Computed values

When the Zn<sub>i</sub> defect in diamond-cubic germanium (Fd-3m) (at the measured lattice, charge +1, spin 1/2, about Td symmetry, nucleus: Ge with 4 Ge at 2.45 Å, 7.36 Å from the atom with the most spin, mean of 4 alike) is calculated with r2SCAN on HSE06 geometries (remark: probably depends on the cell's size; the isotropic part lacks core polarization), the isotropic ⁷³Ge hyperfine coupling a is -1.71 MHz and the axial ⁷³Ge hyperfine coupling b (A∥ = a + 2b) is -0.04 MHz.
We ran HSE06 on the Ag<sub>Si</sub> defect in zinc-blende Si<sub>0.5</sub>Ge<sub>0.5</sub> (F-43m) (an ordered alloy, charge -2, spin 1/2, about C1 symmetry, nucleus: Ge with 3 Si at 2.36 to 2.40 Å and 1 Ag at 2.46 Å, 3.93 Å from the atom with the most spin) (remark: the isotropic part lacks core polarization) and found that its isotropic ⁷³Ge hyperfine coupling a is -33.3 MHz and its axial ⁷³Ge hyperfine coupling b (A∥ = a + 2b) is -4.77 MHz.
We ran PBEsol on HSE06 geometries on the Zn<sub>Ge</sub> defect in rutile germanium dioxide (charge -1, spin 1/2, about D2h symmetry, nucleus: Ge with 6 O at 1.87 to 1.91 Å, 5.74 Å from the atom with the most spin, mean of 2 alike) (remark: not a gapped ground state in this method; the isotropic part lacks core polarization) and found that its isotropic ⁷³Ge hyperfine coupling a is 0.61 MHz and its axial ⁷³Ge hyperfine coupling b (A∥ = a + 2b) is -0.01 MHz.